Calculated properties

| Compound | Symmetry | Case | Method | Remark | Result |
|---|---|---|---|---|---|
| CuAu-type In0.5Ga0.5As | - | migration of the Ag interstitial, an ordered alloy, path: the lowest for long-range travel, charge +1 | GGA-PBEsol | a rival form or path lies close; not checked against measurements | lowest principal value of the migration dipole tensor, P_saddle − ⟨P_ground⟩ with the ground state averaged over its orientations (positive when it dilates the lattice) -0.4 eV; second-largest eigenvalue of the migration dipole tensor P_sad − ⟨Pgs⟩, ground state averaged over its orientations, positive sign for dilation 1.5 eV; max. principal value of the migration dipole tensor, transition state minus orientational average of the ground state (> 0 for expansion) 2.8 eV |
| initially bare surface of amorphous HfO2 with sulfur replacing 10.0 oxygen atoms per square nanometer | - | 1.20 nm² cell | HSE06//r2SCAN+rVV10 | a rebuilt layer, which a real surface needn't reach; one patch of a glass that a learned potential made; the slab may be too thin | ΔE_vac vs. the unmodified surface (referenced to the potential deep in the slab) 1.54 eV |
| silicon–rubidium neutral-atom pair in isolation | - | lowest electronic state found, relative to the separate atoms | scalar-relativistic Hartree-Fock | not checked against measurements | interaction energy ΔE_int at 0.2 Å 9762.4 eV; interaction energy ΔE_int at 0.25 Å 6048.8 eV; interaction energy ΔE_int at 0.3 Å 3936.1 eV; interaction energy ΔE_int at 0.35 Å 2695.3 eV; interaction energy ΔE_int at 0.4 Å 1933.9 eV; interaction energy ΔE_int at 0.45 Å 1438.1 eV |
| bare W(110) | - | reaction HfI4 → HfI3* + I* at a full inhibitor layer of butylphosphonic acid (bound by BuPO3H2 → PC4H10O3* + ½ H2; 5.4 per nm²), less one molecule per cell,, 1.48 nm² cell | rev-vdW-DF2//r2SCAN+rVV10 | not checked against measurements; the inhibitors move aside, over an unknown barrier; the reference layer relaxed to a lower form; the top may be a constrained point on the way into the layer | transition-state energy relative to the separated reactants 1.15 eV; ΔETS, inhibited minus uninhibited surface, each at its best site 5.86 eV |
| monoclinic (P21/c) HfO2 with La on 6.25% of the cation sites and Nb on 6.25% of the cation sites | - | clamped to the polar phase's (001) plane at 0% biaxial strain, in its own lowest orientation, one quasi-random Hf28La2Nb2O64 cell | r2SCAN+rVV10 | not checked against measurements | average low-frequency dielectric constant at constant strain 19.2; strain-clamped static relative permittivity normal to the film, longest cell axis out of plane and unique twofold axis in plane 15.9; average ion-clamped dielectric constant ε∞ 4.73; minimum principal value of the static relative permittivity tensor at fixed strain 15.5; intermediate principal static dielectric constant at constant strain 20.7; ε_max^S (static, largest principal value) 21.5 |
| wurtzite AlN with Sc on 41.7% of the cation sites | - | (0001) film at -3% biaxial strain, one quasi-random Al28Sc20N48 cell | GGA-PBEsol | the same calculation in r2SCAN+rVV10 missed its lab check | electronic dielectric constant in the basal plane 5.57; ε∞ (E ∥ c) 5.82 |
| interstitial hydrogen in amorphous tin zinc oxide (Sn:Zn = 1:1) | - | charge -1, with H bonded to Zn at 1.67 Å, Zn at 1.80 Å, and 2.46 Å from the nearest O | r²SCAN | a learned potential made the glass; this method's wavenumbers just missed their lab check | highest harmonic wavenumber of H 1502 cm^-1; Bader charge of H -0.45 e |
| β-Si3N4(0001) with surface group densities of 6.0 nm⁻² (OH) and 6.0 nm⁻² (NH) | - | bis(2,4-dimethylpentadienyl)ruthenium adsorbed, 1.50 nm² cell | ωB97M-V//r2SCAN+rVV10 | not checked against measurements; the slab has a lower form | E_ads of the molecule (negative = bound) -1.00 eV |
| zinc-blende InP | F-43m | interstitial O, neutral, 1e20 defects/cm³ | HSE06 (partly with r2SCAN force constants) + T-matrix and Boltzmann transport | the same calculation in r2SCAN missed its lab check; rough, as an atom is too loosely held to be harmonic | κL (300 K, massless defect, IFC perturbation only) 27.9 W m-1 K-1 |
| CH2NH(a) → CH2N(a) + H(a) on the Al-terminated (110) face of Al3Ta | - | - | r2SCAN+rVV10//rev-vdW-DF2 | the same calculation in rev-vdW-DF2 missed its lab check | transition-state energy relative to the adsorbed reactant 1.37 eV; transition-state energy referenced to the vapour-phase reactant -0.30 eV |
| reaction in which H2SO4 cleaves the B–O bond of the borosilicate glass model fragment B(OH)2-OSi(OH)3 in an aqueous medium | - | 3 further explicit waters, etchant at 1 mol/L, its parts already together, associative path | ωB97M-V/SMD//B3LYP-D4 | this method missed its lab check | Gibbs energy of activation at 25 °C taken as the largest increase from the reactants or any preceding minimum 59.8 kJ mol⁻¹; base-10 logarithm of the per-bond Eyring rate in s⁻¹ at 25 °C and a pre-associated etchant concentration of 1 mol L⁻¹ 2.3 |
| Si(001)–SiO2 interface | - | Si atom (bonded to 5 O at 1.65 to 1.81 Å; 1.8 Å from the defect's centre; 3.6 Å into the amorphous SiO2 from the interface) at an O dangling bond (backed by one Si) (charge -1; 4.0 Å into the amorphous SiO2 from the interface) in a stack | HSE06 ΔSCF | atoms' shifts narrowly missed their lab check; one small model of the interface; the frozen core made Si's shifts 12% too large in test molecules | Si 2p core-level shift (CLS) referenced to the same atom in the defect-free cell -1.10 eV |
| P replacing Si at the Σ3 (112)[1-10] symmetrical tilt grain boundary in C1 CoSi2 | - | one solute atom per 1.04 nm² | r²SCAN | not checked against measurements | solute segregation energy to the energetically preferred site from a substitutional site in bulk CoSi2 (negative if bound) -0.02 eV |
| gaseous FeBr(CO)4 | - | name: bromotetracarbonyliron | PBE0-D3(BJ)//ωB97X-D3(BJ) | not checked against measurements; the double hybrid and the other functionals disagree | vertical first electron affinity 1.78 eV; AEA 2.53 eV; first VDE of the corresponding monoanion 3.38 eV |
| amorphous SiO2 with 4.1 OH/nm² | - | reaction O-H* + RuCp2 → O-Ru(C5H5)* + CpH (RuCp2 = bis(cyclopentadienyl)ruthenium), 1.45 nm² cell, gas at 10 Pa | transition-state theory on ωB97M-V//r2SCAN+rVV10 | r2SCAN+rVV10 missed its lab check on sticking probabilities; one patch of a glass that a learned potential made; the reference surface relaxed to a lower form; the slab has a lower form | log10 of the reaction probability per surface collision at 250 °C -14.6 |
| Al2O3-on-GaN heterostructure with (0001) substrate orientation | - | Ga atom (bonded to 3 N at 1.87 Å; 2.2 Å from the defect's centre; 1.3 Å into the GaN from the interface at the Ga face (0001) of GaN) at an O vacancy (charge +2; 0.8 Å into the amorphous Al2O3 from the interface at the Ga face (0001) of GaN) in a stack | HSE06 ΔSCF | atoms' shifts narrowly missed their lab check; one small model of the interface; the glass has partly ordered; includes a wider rearrangement of the stack | Ga 2p core-level shift relative to the mean binding energy inside defect-free GaN 1.65 eV |
| the gas-phase silylation B(CH3)3 + SiH4 → CH3B(CH3)SiH3 + CH4 | - | - | transition-state theory with Eckart tunneling on ωB97M-V//ωB97X-D3(BJ) | not checked against measurements | log10(k∞/cm³ molecule⁻¹ s⁻¹) at 100 °C -32.2; log10(k∞/cm³ molecule⁻¹ s⁻¹) at 200 °C -28.2; log10(k∞/cm³ molecule⁻¹ s⁻¹) at 300 °C -25.5; log10(k∞/cm³ molecule⁻¹ s⁻¹) at 400 °C -23.5 |
| OSG (SiCOH) with one methyl group per three Si atoms (modeled as Si30C10O55H30) | - | one HCl molecule, at one cell's bottleneck, centred 1.02 Å from the nearest atom of the undisturbed glass, closest contact H to O 1.89 Å | transition-state theory on r2SCAN+rVV10 | not checked against measurements; the glass is a bond-switching model; may hold only below about 10^5 Pa; uncertain by an order of magnitude or more; a real film may be far more permeable | common logarithm of that cell's permeation coefficient in mol/(m s Pa) for a dilute gas at 25 °C -23.5 |
| wurtzite AlN doped with 33.3% Y on the cation sites | - | stress-free, one quasi-random Al32Y16N48 cell | r2SCAN+rVV10 | this method missed its lab check | kt² 13.7 % |
| 4H-silicon carbide | - | Cl-for-C substitution neighboring a Si vacancy, 4H polytype, charge +1, spin 1, on the hexagonal site of Si and the quasi-cubic site of C, about Cs symmetry, nucleus: Si with 4 C at 1.83 to 1.91 Å, 1.83 Å from the atom with the most spin, mean of 4 alike | DD-PBE0 on HSE06 geometries | the isotropic part lacks core polarization | isotropic part of the ²⁹Si hyperfine tensor 10.5 MHz; anisotropic ²⁹Si hyperfine constant b (A∥ = a + 2b) -0.50 MHz |
| native oxide of Co metal (wurtzite CoO(0001) model, 5.7 bridging OH groups per nm²) | - | reaction MoO2Cl2 → MoO2Cl* + Cl*, 1.40 nm² cell, gas at 10 Pa | transition-state theory on rev-vdW-DF2//r2SCAN+rVV10 | this method missed its lab check on sticking probabilities; includes a rearrangement of the surface; other bonds change too; this method nearly closes the oxide's gap | Arrhenius activation energy for reaction from the adsorbed state (250 °C) 0.57 eV; log10 k_fwd (k_fwd in s⁻¹, adsorbed reactant) at 250 °C 7.4; log10 of the forward rate per site in s⁻¹ at 250 °C, ignoring the reverse reaction 4.2 |
| molecular O2 at an interstitial site in a-In-Ga-O (In:Ga atomic ratio 1:2) | - | at a site beside a void where it rests at charge 0 as a triplet O2 molecule, with O bonded to no metal, and O bonded to no metal | r²SCAN | a learned potential made the glass; not checked against measurements, and a related check on crystals missed; one site in one model; includes a lasting rearrangement of the glass | (0/2-) CTL below the CBM 0.37 eV; (0/-) CTL below the CBM 0.43 eV; (-/2-) CTL below the CBM 0.31 eV |
| H-terminated Si(001)-(2×1) with rebonded SB steps | - | reaction Si2H6(g) + H* → Si2H5* + H2(g) (exchange with a surface group; the molecule's Si atom gives one of its own H atoms to the leaving group, and takes the surface's) at a surface Si atom that is rebonded to a step, 4.73 nm² cell | transition-state theory on rev-vdW-DF2//r2SCAN+rVV10 | not checked against measurements | log10 k (s⁻¹) for barrier crossing from the adsorbed state, 800 °C 4.5; log10 k (s⁻¹) for barrier crossing from the adsorbed state, 1000 °C 6.0 |
| porous methylated silica glass (SiCOH) containing two CH3 groups per three Si (modeled by Si27C18O45H54) | - | one N2 molecule, at one cell's lowest site, centred 2.96 Å from the nearest atom of the undisturbed glass, closest contact N to H 2.82 Å, at rest | r2SCAN+rVV10 | the glass is a bond-switching model | highest harmonic frequency of the guest (host atoms fixed) 2500 cm^-1; 2nd highest harmonic frequency of the guest (host atoms fixed) 80 cm^-1; 3rd highest harmonic frequency of the guest (host atoms fixed) 70 cm^-1; 4th highest harmonic eigenfrequency of the guest with the glass immobilised 60 cm^-1; 5th highest harmonic eigenfrequency of the guest with the glass immobilised 40 cm^-1 |